GGA-PBEsol predicts that the orthorhombic PbCd₃Se₂Te₂(010) surface in Amm2, #38 (d_slab = 5.0 Å) has an ionization potential (IP) of 5.1 eV.

AM05 predicts that a neutral Cᵢ center in tetragonal TiNi₂Al₅ in I4/mmm, #139 (relative to the pure elements, supercell of 32 atoms) (remark: doubtful: it includes the strain energy of another functional's geometry) has a ΔE_f of 0.7 eV.

PET-OMat-S (machine-learned potential) predicts that an Ag_{Zn} center (site 1 of 2) in orthorhombic BeZn₃O₄ in Pmn2₁, #31 (site fraction 1/12) has a ΔE_sub of 3.4 eV.

SevenNet-l3i5 (machine-learned potential) gives Fe5CoNi4 in P4/m (remark: doubtful: it relaxed to a cell whose proportions differ from the given one's by over 8%) a formation energy of -0.1 eV/atom.

r²SCAN gives a Ga_{Cu} center (site 1 of 2) in enargite Cu₃AsS₄ (site fraction 1/12) a ΔE_sub of -0.1 eV.

DFT-LDA predicts that K2PdS2 in Pbam has an orientationally averaged effective hole mass (harmonic average) of 1.291 m_e.

DFT-LDA predicts that a neutral Te-on-Fe antisite in RbFe2Te3 in Cmcm (24-atom cell) has a DOS within ~0.4 eV of E_F of 0.712 states/eV per atom, a degree of spin polarisation around E_F of -8.79 %, a total spin magnetic moment of the cell of 2.373 μB and a largest local spin magnetic moment μ_spin of 2.592 μB.

r²SCAN predicts that the monoclinic In₅NP₃As(010) surface in Cm, #8 (d_slab = 6.1 Å) has a calculated lowest direct bandgap of 1.248 eV.

r2SCAN+SOC predicts that the monoclinic BaSbAs(010) surface in P2₁/m, #11 (d_slab = 10.7 Å) (remark: doubtful) has a DOS within ~0.2 eV of E_F of 0.496 states/eV per atom.

DFT-LDA predicts that orthorhombic Pb₂ZrTiO₆ in Pmm2, #25 has a calculated largest energy gap near the Fermi level of 2.246 eV and a calculated E_LUMO − E_HOMO of 2.246 eV.

r2SCAN+D3(BJ) gives monoclinic Os₂O₂Br₃Cl in C2, #5 a mixing enthalpy with respect to Immm OsOCl₂ and Immm OsOBr₂ of 2.186 meV/atom.

GGA-PBEsol predicts that Sb substituting for Si in Cu2FeSiSe4 in Fmm2 (1 in 4) has a lattice constant a of 7.821 Å, a unit-cell edge length b of 7.808 Å, a lattice parameter c of 10.93 Å, a mean dopant–neighbour distance over the 4 closest atoms of 2.644 Å and a change in average atomic volume of 2.482 %.

PET-MAD-S 1.6 (machine-learned potential) predicts that orthorhombic LaAu in Pnma, #62 has a formation energy of -0.9 eV/atom.

HSE gives the (100) surface of Pd7ZnSb2As2 in I4/mmm (8.0 Å film) a DOS within ~0.2 eV of E_F of 0.300 states/eV per atom.

HSE12 gives the (100) surface of BaAu2 in I41/amd (8.9 Å film) (remark: doubtful: it includes the strain energy of another functional's geometry) a γ_surf of 0.7 J/m2.

HISS predicts that the rhombohedral CuGePS(112̄0) surface in R3m, #160 (d_slab = 3.7 Å) has a calculated lowest direct bandgap of 2.399 eV.

GGA-PBEsol gives the CaCO₃-IIIb(010) surface (d_slab = 12.1 Å) an average nearest-neighbor distance of 1.485 Å, a slab thickness between the outermost nuclei of 11.19 Å and a separation of the closest pair of atoms of 1.255 Å.

GGA-PBEsol predicts that a thin film exposing the (100) face of La₂SnSe₅ (ca. 12 Å thick, in the ordered crystal's own setting, outermost Se sites occupied by S) has an average nearest-neighbor distance of 2.793 Å, a vertical distance between the top and bottom atoms of 10.75 Å and a d_NN between a substituted site and the rest of the film of 2.686 Å.

HSE gives tetragonal Rh₄Zn₂SnSi in P4/mmm, #123 a DOS within ~0.4 eV of E_F of 0.251 states/eV per atom.

HSE predicts that the tetragonal SrRuRhP₂(100) surface in I4̄m2, #119 (d_slab = 5.9 Å) has a WF of 4.1 eV.

HSE gives the tetragonal RhCu₅(110) surface in P4/mmm, #123 (d_slab = 5.5 Å) a calculated electronic band gap of 0.0 eV.

DFT-LDA gives the monoclinic ordered Hf₀.₅Ti₀.₅Ni(010) surface in P2₁/m, #11 (d_slab = 7.9 Å) a WF of 4.4 eV.

HSEsol gives the (100) surface of Nb8In in I4/mmm (19.7 Å film) a calculated electronic band gap of 0.0 eV.

r²SCAN predicts that the (001) surface of YRe4Si2 in P42/mnm (8.2 Å film) has a γ_surf of 2.9 J/m2.

MACE-MPA-0 (machine-learned potential) gives monoclinic WMoSiGe₃ in Cm, #8 (remark: without LO-TO splitting) a highest-frequency Γ mode without LO–TO splitting of 308 cm⁻¹.

r²SCAN gives trigonal ordered In₀.₅Ga₀.₅Sb in P3m1, #156 a lattice constant a of 4.472 Å, a lattice parameter c of 7.400 Å, a crystallographic density D_x of 5.545 g/cm³, an average nearest-neighbor distance of 2.710 Å and a mean interatomic distance between gallium and its 4 nearest neighbouring atoms of 2.704 Å.

r2SCAN+rVV10 gives As substituting for Pb in PtPb2 in I4/mcm (1 in 16) a DOS within ~0.4 eV of E_F of 0.458 states/eV per atom.

HSE predicts that the monoclinic Rb₂MoO₂S₂(001) surface in C2/c, #15 (d_slab = 4.2 Å) has a calculated electronic band gap of 3.6 eV.

GAM gives tetragonal NbB in I4₁/amd, #141 a DOS within ~0.4 eV of E_F of 0.266 states/eV per atom.

HSE gives the tetragonal CeNbO₄(001) surface in I4₁/a, #88 (d_slab = 5.6 Å) a net magnetic moment μ of 0.2 Bohr magnetons per atom.

rev-vdW-DF2 predicts that an Al_{B} center in tetragonal BaAg₂BSe₄ in I4̄2m, #121 (site fraction 1/4) has a DOS within ~0.4 eV of E_F of 0.349 states/eV per atom.

HSE gives the tetragonal Ir₂Rh(001) surface in I4₁/amd, #141 (d_slab = 5.7 Å) a calculated electronic band gap of 0.0 eV.